At the HISS level, a sheet of VSe2 [R3m] (1 layer) shows an ionization potential of 6.66 eV.

At the TASK level, Na3NbSe4(001) surface [I-43m] (11.0 Å slab) shows an ionization potential of 6.17 eV.